Simulation summary

Q: What does r²SCAN+U give for tetragonal Ni1 O4 Te1 (#109)?
A: The shear modulus G is 77 GPa and the E-modulus is 201 GPa.

Q: What does r2SCAN give for orthorhombic C1 Ge1 Zr3 (#63)?
A: The r2SCAN electron-phonon resistivity at 300 K in the lowest-resistivity direction, including any SOC correction is 18.26 micro-ohm cm.

Q: What does r2SCAN give for trigonal Ca1 Mg2 P2 (#164)?
A: The Debye sound velocity is 4.91 km/s, the longitudinal sound velocity along the fastest direction is 7.45 km/s, the minimum acoustic velocity v_min over all propagation directions is 4.31 km/s, the characteristic acoustic impedance of the polycrystalline material is 16.9 MRayl and the κ_min (Cahill, 300 K) is 0.98 W/(m K).

Q: What does B3LYP give for tetragonal Al1 Li1 Te2 (#122) (remark: without LO-TO splitting)?
A: The ω_max(Γ) is 332 cm^-1.

Task: estimate the Boltzmann equation in the hybrid HSE06 result for CuGaSeS (Pmm2) (temperature: 300).
Answer: κ_l,avg (HSE06, T = 300 K) 8.82 W/(m K), HSE06-BTE phonon thermal conductivity at 300 K, minimised over all directions 7.26 W/(m K), ratio of largest to smallest principal lattice thermal conductivity at 300 K from the phonon Boltzmann equation at the HSE06 level 1.41, average phonon linewidth as a percentage of frequency at 300 K from a BTE calculation at the HSE06 level 2.00 % and off-diagonal share of the lattice thermal conductivity at 300 K in an HSE06 BTE calculation 0.76 %

Task: estimate the HSEsol result for tetragonal In2 Sn1 Te1 (#122).
Answer: atomic volume 35.1 Å³ per atom

Q: What does Boltzmann equation in r²SCAN give for triclinic Cd3 Cu1 In1 S5 (#1)?
A: The coherence fraction κ_C/(κ_P + κ_C) at 300 K from r2SCAN BTE calculations is 2.71 %, the ratio of largest to smallest principal lattice thermal conductivity at 300 K from the phonon Boltzmann equation at the r²SCAN level is 1.17, the smallest principal value of the lattice thermal conductivity tensor at 300 K from the Boltzmann transport equation with r²SCAN is 5.76 W/(m K), the average relative linewidth ⟨Γ/ω⟩ at 300 K from the r2SCAN phonon Boltzmann equation is 1.66 % and the average κ_L (r2SCAN, 300 K) is 6.14 W/(m K).

Task: estimate the r²SCAN+U result for triclinic Cr1 Mg1 O8 P2 Sr1 (#2).
Answer: shear modulus G 48 GPa and E-modulus 123 GPa

Task: estimate the r²SCAN+U result for monoclinic Fe1 Ge2 Mg1 O6 (#15).
Answer: shear modulus G 64 GPa and E-modulus 165 GPa

Q: What does r2SCAN give for tetragonal Li1 Rb1 Se1 (#129)?
A: The crystallographic density D_x is 3.56 g/cm³, the energy relative to competing phases is -39 meV per atom and the cohesive energy (E_coh) is 3.00 eV/atom.

Q: What does r2SCAN give for tetragonal Mn3 Pd12 Ta1 (#139)?
A: The crystallographic density D_x is 11.22 g/cm³, the energy relative to competing phases is 44 meV per atom, the cohesive energy (E_coh) is 4.56 eV/atom and the density of states at the Fermi level is 0.57 per eV per atom.

Q: What does Boltzmann equation in r²SCAN give for tetragonal Ca3 Sn1 Te4 (#123)?
A: The coherence fraction κ_C/(κ_P + κ_C) at 300 K from r2SCAN BTE calculations is 8.11 %, the ratio of largest to smallest principal lattice thermal conductivity at 300 K from the phonon Boltzmann equation at the r²SCAN level is 2.05, the lowest directional κ_L at 300 K (r2SCAN) is 1.29 W/(m K), the average relative linewidth ⟨Γ/ω⟩ at 300 K from the r2SCAN phonon Boltzmann equation is 3.95 % and the isotropic average of the lattice thermal conductivity tensor at 300 K (Boltzmann transport, r2SCAN meta-GGA) is 2.20 W/(m K).

Q: What does r²SCAN+U give for orthorhombic Fe1 Mg3 O8 Si2 (#26)?
A: The crystallographic density D_x is 3.53 g/cm³ and the energy relative to competing phases is 1 meV per atom.

Task: estimate the r²SCAN+rVV10, from the elastic constants result for orthorhombic Ag1 Cs1 S3 Th1 (#63).
Answer: v_L (polycrystal) 3.41 km/s, polycrystalline shear wave velocity v_s 2.00 km/s and Θ_D (elastic) 210 K

Task: estimate the r2SCAN result for the (11-1) surface of monoclinic Cu1 La1 Te2 (#14).
Answer: IP 4.85 eV

Task: estimate the isotropic Eliashberg theory in PBEsol result for hexagonal Hf2 N1 Zr1 (#194).
Answer: isotropic Eliashberg T_c 15.0 K

Q: What does r2SCAN give for monoclinic Al1 Ga3 N4 (#8)?
A: The computed band gap E_g is 2.87 eV.
Measurements on Al0.25Ga0.75N (alloy) find an optical gap of 4.2 eV (film, nanostructure, 10 K, approximate absorption edge, waveguide layer in GaN quantum dot heterostructure, photoluminescence excitation).

Q: What does DD-r²SCANH give for orthorhombic B1 F1 Mg2 O3 (#62)?
A: The computed band gap E_g is 9.09 eV.

Q: What does r²SCAN+rVV10 give for rhombohedral Pb1 Se1 Sn1 Te1 (#160)?
A: The crystallographic density D_x is 7.29 g/cm³, the energy relative to competing phases is 26 meV per atom and the cohesive energy (E_coh) is 3.40 eV/atom.

Q: What does r2SCAN give for the (112) surface of orthorhombic Co1 Ge1 Zr1 (#62)?
A: The work function φ is 4.13 eV.

Q: What does r²SCAN, with independent particles give for Sr2PtGa (Amm2)?
A: The Im(ñ) of the film at 248 nm is 1.59 and the film refractive index at 248 nm is 1.43.

Q: What does r2SCAN give for Fe5GeB2 (I4/mcm)?
A: The crystallographic density D_x is 7.55 g/cm³, the energy relative to competing phases is 37 meV per atom, the cohesive energy (E_coh) is 5.11 eV/atom and the density of states at the Fermi level is 0.47 per eV per atom.

Task: estimate the HSE06 result for AgGa(SO4)2 (C2/m).
Answer: net magnetization 0.00 μB/atom

Task: estimate the r2SCAN result for orthorhombic O6 V1 Y3 (#73).
Answer: atomic volume 13.7 Å³ per atom